Simulation summary

solid Fe(C15H23Si2)2 (C15H23Si2 has SMILES C[Si](C)(C)c1cc([Si](C)(C)C)[c-]2ccccc12), molecular crystal, space group P21/c, 4 formula units per primitive cell by rev-vdW-DF2 -> average iron–carbon bond length 2.079 angstrom, shortest intermolecular C···H distance 2.74 angstrom, shortest H···H contact between neighboring molecules 2.21 angstrom, shortest intermolecular Si···H distance 3.33 angstrom